DFT results

| crystal | symmetry | system | theory | remark | calculated band gap E$_{g}$ [eV] |
|---|---|---|---|---|---|
| Cu$_{3}$Ge | P$\bar{6}$m2 | +1.5% biaxial strain in the (0001) plane, other dimensions held | GGA-PBE | - | 0.00 |
| Zn4S2SeTe | P3m1 | P3m1 order with 40% unlike pairs | GGA-PBEsol | doubtful: the gap is so narrow that the bands may be crossed or inverted | 0.04 |
| ordered Mg$_{0.5}$Hg$_{0.5}$Se | Pm | - | HSE06@PBE | - | 1.34 |
| Sr$_{2}$ScTaO$_{6}$ | P4/mmm | - | r²SCAN | - | 1.73 |